First-principles data

| Formula | Space group | System | observed | Theory | Remark | Result |
|---|---|---|---|---|---|---|
| Mg2Cd2Se3Te | Pm | - | - | SG4 | - | bulk modulus B_0 46 GPa |
| TiTaCSe2 | P3m1 | - | - | rev-vdW-DF2 | - | computed energy gap 0.00 eV |
| Sr2ZnCdO2Te2 | Cm | - | - | MACE-MPA-0+D3(BJ) (machine-learned potential) | - | isotropic aggregate V_S 2.020 km/s; Debye temperature from elastic wave velocities 231.4 K |
| calcium cadmium oxide Ca3CdO4 | Pmmm | -0.5% isotropic strain within the (001) plane | - | PET-OMAD-S+D3(BJ) (machine-learned potential) | - | V/N 12.9 Å^3/atom |
| GaAlBAs3 | P3m1 | - | - | DFT (PBEsol) | - | lowest zone-centre optic mode frequency (negative when imaginary) 57.90 cm⁻¹; average lattice thermal conductivity at room temperature 25.44 W m-1 K-1; κ_ph(300 K) perpendicular to the c axis 27.97 W m-1 K-1; lattice thermal conductivity (κ_xx + κ_yy + κ_zz)/3 at room temperature with one isotope per element 25.85 W m-1 K-1 |
| Lu3O4Br | P4/mmm | on the lattice of La3O4Br | - | DD-r²SCANH | - | computed lowest direct band-gap energy E_dir 4.841 eV |
| Ni5Al intermetallic | Cmmm | -4.5% [001] uniaxial strain | - | hybrid DFT (HSE06) | - | magnetic moment 0.51 Bohr magnetons per atom |
| AlB3As4 | Cm | - | - | optB86b-vdW | doubtful: it includes the strain energy of another functional's geometry | enthalpy of formation 0.03 eV per atom |
| GeSi3 | P-4m2 | - | Si0.75Ge0.25 (alloy, amorphous): thermal conductivity 0.76 W/(m K) (film, differential 3-omega) | DFT (r2SCAN) | doubtful: two programs disagree under PBEsol | lattice thermal conductivity in the c direction at room temperature 75.61 W m-1 K-1 |
| Al7PSb6 | I-4m2 | - | - | DFT (PBEsol) | - | bulk modulus B_0 57 GPa |
| Nb2Sn intermetallic | Cmmm | using the Hf2Sn cell parameters | - | SevenNet-0 (machine-learned potential) | without LO-TO splitting | maximum zone-center phonon frequency (no LO-TO splitting) 176 cm⁻¹ |
| ordered Sc0.5Al0.5N | I41/amd | +1.5% isotropic strain within the (001) plane | - | PET-OMAD-S (machine-learned potential) | - | V/N 10.1 Å^3/atom |